{"compound": "Au2AgAl", "space_group": "R-3m", "method": "r2SCAN+D3(BJ)", "density of states within about 0.2 eV of the Fermi level [states/eV per atom]": 0.216, "mean Fermi velocity [10⁵ m/s]": 9.400, "Drude plasma energy (mean over directions) [eV]": 6.334, "Drude plasma energy (in the basal plane) [eV]": 6.212, "Drude plasma energy (along c) [eV]": 6.572, "resistivity times mean free path, ρλ (mean over directions) [10⁻¹⁶ Ω m²]": 14.01}
{"compound": "ZrNi2Ag3", "space_group": "P6/mmm", "system": "lattice fixed to that of ZrNi2Zn3", "method": "DFT-PBEsol", "density of states within about 0.2 eV of the Fermi level [states/eV per atom]": 0.562, "largest spin moment on one atom [μB]": 0.000}